r²SCAN+rVV10 gives CCl<sub>2</sub>F<sub>2</sub> (Fdd2) a density of 2.14 g/cm³, an energy above competing phases of 29 meV/atom and a cohesive energy of 3.57 eV/atom.